Simulation summary

formula; system; method; remark; result
amorphous ternary oxide containing indium and gallium in a mole ratio of 1 to 2; "Ga atom (bonded to 4 O; 3.40 Å from the defect) at interstitial H (charge -1; as H on metal; nearest metals Ga at 1.7 Å, In at 2.1 Å, Ga at 2.5 Å, Ga at 3.1 Å and Ga at 3.4 Å)"; HSE06 on r²SCAN geometries; "such values missed their lab check; a learned potential made the glass; usually not the lowest form at this charge"; quadrupole coupling C_Q of ⁷¹Ga 16.8 MHz
amorphous InGaZnO_x (In/Ga/Zn molar ratio 2/3/1); "Ga atom (bonded to 4 O; 2.27 Å from the defect) at an O vacancy (charge +2; the missing O was bonded to 2 Ga and 1 Zn; nearest metals Ga at 1.7 Å, Ga at 2.3 Å, Zn at 2.5 Å, Ga at 3.4 Å and Zn at 3.7 Å)"; HSE06 on r²SCAN geometries; "such values missed their lab check; a learned potential made the glass; includes a lasting rearrangement of the glass"; quadrupole coupling C_Q of ⁷¹Ga -23.1 MHz
amorphous ternary oxide containing indium and gallium in a mole ratio of 1 to 5; Ga atom (bonded to 4 O at 1.80 to 1.88 Å) (the higher in coupling of 2 such), defect-free, melt-quenched sample 7; r²SCAN; "such values missed their lab check; a learned potential made the glass"; "quadrupole coupling C_Q of ⁷¹Ga -19.6 MHz; field-gradient asymmetry η 0.25"
amorphous InGaZnO_x (In/Ga/Zn molar ratio 1/4/1); "Ga atom (with a share of the trapped electrons; neighbours O at 1.85, 1.89 and 1.91 Å; nearest metal Ga at 2.60 Å; 1.71 Å from the defect) at an O vacancy (charge 0; the missing O was bonded to 3 Ga; nearest metals Ga at 1.4 Å, Ga at 1.7 Å, Ga at 2.4 Å, Ga at 3.5 Å and In at 3.6 Å)"; HSE06 on r²SCAN geometries; "such values missed their lab check; a learned potential made the glass"; "quadrupole coupling C_Q of ⁷¹Ga -21.6 MHz; field-gradient asymmetry η 0.34"
amorphous ternary oxide containing indium and gallium in a mole ratio of 2 to 1; "Ga atom (neighbours O at 1.83, 1.86, 1.86, 2.02 and 2.34 Å; nearest metal In at 3.11 Å; 3.08 Å from the defect) at interstitial H (charge +1; as a hydroxyl; nearest metals Ga at 2.4 Å, In at 2.6 Å, Ga at 2.8 Å, Ga at 2.9 Å and In at 3.0 Å)"; HSE06 on r²SCAN geometries; "such values missed their lab check; a learned potential made the glass"; "quadrupole coupling C_Q of ⁷¹Ga 27.3 MHz; field-gradient asymmetry η 0.03"
amorphous Ga-Zn oxide (Ga:Zn = 5:1); Ga atom (bonded to 5 O at 1.83 to 2.08 Å), defect-free, quenched sample 3; HSE06 on r²SCAN geometries; "such values missed their lab check; a learned potential made the glass"; quadrupole coupling C_Q of ⁷¹Ga 24.4 MHz
amorphous InGaZnO_x (In/Ga/Zn molar ratio 1/2/1); "Ga atom (bonded to 4 O; to 5 O without the defect; 2.29 Å from the defect) at an O vacancy (charge +2; the missing O was bonded to 1 In, 2 Ga and 1 Zn; nearest metals In at 2.2 Å, Ga at 2.3 Å, Ga at 2.3 Å, Zn at 2.4 Å and Ga at 3.2 Å)"; HSE06 on r²SCAN geometries; "such values missed their lab check; a learned potential made the glass; includes a lasting rearrangement of the glass"; quadrupole coupling C_Q of ⁷¹Ga 18.2 MHz
non-crystalline Ga2O3; "Ga atom (bonded to 4 O; 3.50 Å from the defect) at an O vacancy with one H 3.0 Å away (charge -1; as H on metal; the missing O was bonded to 3 Ga; the metals nearest to the vacant site are Ga at 1.0 Å, Ga at 1.8 Å, Ga at 2.5 Å, Ga at 3.0 Å and Ga at 3.2 Å)"; r²SCAN; "such values missed their lab check; a learned potential made the glass; metals trap two of the electrons; includes a lasting rearrangement of the glass; the sign means little, as η is near 1"; "quadrupole coupling C_Q of ⁷¹Ga 12.7 MHz; field-gradient asymmetry η 0.99"
amorphous ternary oxide containing gallium and zinc in a mole ratio of 2 to 1; Ga atom (bonded to 5 O at 1.87 to 2.03 Å), defect-free, melt-quenched sample 7; HSE06 on r²SCAN geometries; "such values missed their lab check; a learned potential made the glass"; quadrupole coupling C_Q of ⁷¹Ga 28.9 MHz
amorphous InGaZnO_x (In/Ga/Zn molar ratio 1/1/4); "Ga atom (neighbours O at 1.83, 1.85 and 1.87 Å; H at 1.63 Å; nearest metal Zn at 2.97 Å; 1.63 Å from the defect) at an O vacancy holding two H (charge 0; as two H on metals; the missing O was bonded to 1 In, 1 Ga and 2 Zn; nearest metals Ga at 1.8 Å, Zn at 2.1 Å, In at 2.4 Å, Zn at 2.6 Å and Ga at 3.3 Å)"; LAK on r²SCAN geometries; "such values missed their lab check; a learned potential made the glass; the sign means little, as η is near 1"; "quadrupole coupling C_Q of ⁷¹Ga -6.1 MHz; field-gradient asymmetry η 0.90"
amorphous ternary oxide containing indium and gallium in a mole ratio of 1 to 1; "Ga atom (with a share of the trapped electrons; neighbours O at 1.89, 1.91, 2.06 and 2.08 Å; nearest metal In at 2.75 Å; 1.75 Å from the defect) at an O vacancy (charge 0; the missing O was bonded to 1 In and 2 Ga; nearest metals In at 1.5 Å, Ga at 1.8 Å, Ga at 2.5 Å, Ga at 3.0 Å and Ga at 3.6 Å)"; r²SCAN; "such values missed their lab check; a learned potential made the glass; the sign means little, as η is near 1"; "quadrupole coupling C_Q of ⁷¹Ga 20.3 MHz; field-gradient asymmetry η 1"
amorphous InGaZnO_x (In/Ga/Zn molar ratio 3/2/1); "Ga atom (neighbours O at 1.84, 1.84 and 1.88 Å; H at 1.65 Å; nearest metal In at 3.18 Å; 1.65 Å from the defect) at an O vacancy holding two H (charge 0; as two H on metals; the missing O was bonded to 2 In, 1 Ga and 1 Zn; nearest metals Zn at 1.7 Å, Ga at 2.0 Å, In at 2.8 Å, In at 2.8 Å and In at 3.2 Å)"; HSE06 on r²SCAN geometries; "such values missed their lab check; a learned potential made the glass; includes a lasting rearrangement of the glass; the sign means little, as η is near 1"; "quadrupole coupling C_Q of ⁷¹Ga -11.4 MHz; field-gradient asymmetry η 0.93"
amorphous Ga-Zn oxide (Ga:Zn = 1:1); Ga atom (bonded to 4 O at 1.81 to 1.89 Å), defect-free, quenched sample 4; HSE06 on r²SCAN geometries; "such values missed their lab check; a learned potential made the glass"; quadrupole coupling C_Q of ⁷¹Ga 17.4 MHz